| Formula | System | Method | Remark | Result |
|---|---|---|---|---|
| clean (100) surface of TiN | Si2Cl6 adsorbed on a full inhibitor layer of butanethiol (bound by BuSH → C4H9S* + ½ H2; 5.6 per nm²), less one molecule per cell,, 1.78 nm² cell, gas at 10 Pa | transition-state theory on optB88-vdW//r²SCAN+rVV10 | not checked against measurements; the reference layer relaxed to a lower form; with estimated vibrations | log10 θeq of the intact molecule at 400 °C, neglecting reactions -9.2 |
| amorphous SiO2 with 4.1 OH/nm² | MoCl5 adsorbed on a full inhibitor layer of benzoic acid (bound by PhCOOH + OH* → C7H5O2* + H2O; 3.4 per nm²), 1.45 nm² cell, gas at 10 Pa | transition-state theory on rev-vdW-DF2//r²SCAN+rVV10 | not checked against measurements; one patch of a glass that a learned potential made; the slab has a lower form; with estimated vibrations | log10 θeq of the intact molecule at 400 °C, neglecting reactions -8.7 |
| amorphous Al2O3 with a surface F density of 7.2 nm⁻² | (1-ethyl-1,4-cyclohexadiene)(ethylbenzene)ruthenium adsorbed, 1.11 nm² cell, gas at 10 Pa | transition-state theory on r²SCAN+rVV10 | not checked against measurements; one patch of a glass that a learned potential made; the slab has a lower form | log10 θeq of the intact molecule at 250 °C, neglecting reactions -1.9 |
| amorphous HfO2 with 6.7 F per nm² | HfCl4 adsorbed, 1.19 nm² cell, gas at 10 Pa | transition-state theory on rev-vdW-DF2//r²SCAN+rVV10 | not checked against measurements; includes a rearrangement of the surface; one patch of a glass that a learned potential made; the slab has a lower form | log10 θeq of the intact molecule at 250 °C, neglecting reactions -1.0 |
| bare Ru(0001) surface | TiI4 adsorbed on a full inhibitor layer of butanethiol (bound by BuSH → C4H9S* + ½ H2; 5.7 per nm²), 1.57 nm² cell, gas at 10 Pa | transition-state theory on rev-vdW-DF2//r²SCAN+rVV10 | not checked against measurements; with estimated vibrations | log10 θeq of the intact molecule at 400 °C, neglecting reactions -9.4 |
| bare cubic TaN(100), distorted | (cyclopentadienyl)tris(dimethylamido)hafnium adsorbed, 1.54 nm² cell, gas at 10 Pa | transition-state theory on r²SCAN+rVV10 | not checked against measurements; a structure isn't fully relaxed; includes a rearrangement of the surface; the ideal slab's distortion is peculiar to this cell | log10 θeq of the intact molecule at 250 °C, neglecting reactions 0.0 |
| bare W(110) surface | MoCl5 adsorbed on a full inhibitor layer of butylsilane (bound by SiH3(nBu) → SiC4H11* + ½ H2; 4.7 per nm²), less one molecule per cell,, 1.48 nm² cell, gas at 10 Pa | transition-state theory on optB88-vdW//r²SCAN+rVV10 | not checked against measurements; the adsorbed precursor is ionized, so this holds only at about one per cell; the reference layer relaxed to a lower form; with estimated vibrations | log10 θeq of the intact molecule at 400 °C, neglecting reactions 0.0 |
| Si(100)-(2×1), with one H on each dimer atom, carrying the product of Ru(chd)(CO)3 → Ru(chd)(CO)2* + CO | H2 adsorbed, 1.18 nm² cell, gas at 10 Pa | transition-state theory on r²SCAN+rVV10 | not checked against measurements | log10 θeq of the intact molecule at 250 °C, neglecting reactions -7.5 |
| Si0.5Ge0.5(100)-(2×1), with one H on each dimer atom | bis(cyclopentadienyl)ruthenium adsorbed, 1.22 nm² cell, gas at 10 Pa | transition-state theory on ωB97M-V//r²SCAN+rVV10 | not checked against measurements; one random arrangement of the alloy | log10 θeq of the intact molecule at 250 °C, neglecting reactions -6.5 |
| amorphous WO3 with 4.1 OH per nm² (a model of tungsten's native oxide), carrying the product of MoF6 → MoF5* + F* | H2 adsorbed, 1.46 nm² cell, gas at 10 Pa | transition-state theory on rev-vdW-DF2//r²SCAN+rVV10 | not checked against measurements; one patch of a glass that a learned potential made; the precursor's own reaction is doubtful | log10 θeq of the intact molecule at 250 °C, neglecting reactions -8.0 |
| clean (110) surface of NiAl | butanethiol adsorbed, 0.92 nm² cell, gas at 10 Pa | transition-state theory on rev-vdW-DF2//r²SCAN+rVV10 | not checked against measurements | log10 θeq of the intact molecule at 250 °C, neglecting reactions -6.2 |
| amorphous Si3N4 film surface with NH2 and NH site densities of 4.3 and 4.3 nm⁻², respectively | tricarbonyl(trimethylenemethane)ruthenium adsorbed on a full inhibitor layer of pinacolborane (bound by HBpin + H* → BC6H12O2* + H2; 1.7 per nm²), 1.16 nm² cell, gas at 10 Pa | transition-state theory on rev-vdW-DF2//r²SCAN+rVV10 | not checked against measurements; one patch of a glass that a learned potential made; the slab has a lower form; with estimated vibrations | log10 θeq of the intact molecule at 250 °C, neglecting reactions -9.9 |
| amorphous MoO3 with 4.1 OH per nm² (a model of molybdenum's native oxide), carrying the product of Mo(MeCp)(CO)2(NO) → Mo(MeCp)(CO)(NO)* + CO | H2 adsorbed, 1.46 nm² cell, gas at 10 Pa | transition-state theory on HSE06-D3(BJ)//r²SCAN+rVV10 | not checked against measurements; its electronic state is in doubt; one patch of a glass that a learned potential made; the precursor's own reaction is doubtful | log10 θeq of the intact molecule at 250 °C, neglecting reactions -7.7 |
| hydroxylated rutile SnO2(110) (4.7 terminal and 4.7 bridging OH per nm²) | bis(ethylcyclopentadienyl)ruthenium adsorbed, 1.29 nm² cell, gas at 10 Pa | transition-state theory on rev-vdW-DF2//r²SCAN+rVV10 | not checked against measurements; an electron probably moves on adsorption; sensitive to the slab's thickness | log10 θeq of the intact molecule at 250 °C, neglecting reactions -6.2 |
| bare Ir(111) surface | tetrakis(dimethylamido)hafnium adsorbed on a full inhibitor layer of (dimethylamino)trimethylsilane (bound by SiMe3(NMe2) → SiC5H14N* + ½ H2; 1.9 per nm²), 1.59 nm² cell, gas at 10 Pa | transition-state theory on optB88-vdW//r²SCAN+rVV10 | not checked against measurements; with estimated vibrations | log10 θeq of the intact molecule at 250 °C, neglecting reactions -6.3 |
| bare Cu(111) surface | bis(N,N'-diisopropylacetamidinato)cobalt adsorbed, 1.48 nm² cell, gas at 10 Pa | transition-state theory on r²SCAN+rVV10 | a lower, reacted state exists; the adsorbed molecule has a nearly broken bond | log10 θeq of the intact molecule at 250 °C, neglecting reactions -0.2 |
| wurtzite-structure (B4) CoO(0001) with 5.7 bridging OH per nm², standing in for the native oxide of cobalt | MoCl5 adsorbed on a full inhibitor layer of butylphosphonic acid (bound by BuPO3H2 → PC4H10O3* + H*; 2.8 per nm²), less one molecule per cell,, 1.40 nm² cell, gas at 10 Pa | transition-state theory on optB88-vdW//r²SCAN+rVV10 | not checked against measurements; its electronic state is in doubt; this method nearly closes the oxide's gap; with estimated vibrations | log10 θeq of the intact molecule at 400 °C, neglecting reactions 0.0 |
| bare Mo(110) surface | MoO2Cl2 adsorbed on a full inhibitor layer of benzoic acid (bound by PhCOOH → C7H5O2* + ½ H2; 2.0 per nm²), less one molecule per cell,, 1.54 nm² cell, gas at 10 Pa | transition-state theory on optB88-vdW//r²SCAN+rVV10 | not checked against measurements; with estimated vibrations | log10 θeq of the intact molecule at 400 °C, neglecting reactions 0.0 |
| bare Pt(111) surface | MoO2Cl2 adsorbed on a full inhibitor layer of pyridine (bound by pyridine → C5H4N* + ½ H2; 4.2 per nm²), less one molecule per cell,, 1.67 nm² cell, gas at 10 Pa | transition-state theory on optB88-vdW//r²SCAN+rVV10 | not checked against measurements; with estimated vibrations | log10 θeq of the intact molecule at 400 °C, neglecting reactions -3.3 |
| non-crystalline RuO2 skin on Ru(0001) carrying 3.8 OH groups per nm² (native oxide of ruthenium, modelled) | bis(cyclopentadienyl)ruthenium adsorbed, 1.57 nm² cell, gas at 10 Pa | transition-state theory on rev-vdW-DF2//r²SCAN+rVV10 | not checked against measurements; its electronic state is in doubt; one patch of a glass that a learned potential made | log10 θeq of the intact molecule at 250 °C, neglecting reactions -5.0 |
| bare C54-TiSi2(001) slab | tris(acetylacetonato)ruthenium adsorbed, 1.57 nm² cell, gas at 10 Pa | transition-state theory on r²SCAN+rVV10 | not checked against measurements; crowded by its periodic images; the adsorbed molecule has a nearly broken bond; the slab has a lower form | log10 θeq of the intact molecule at 250 °C, neglecting reactions 0.0 |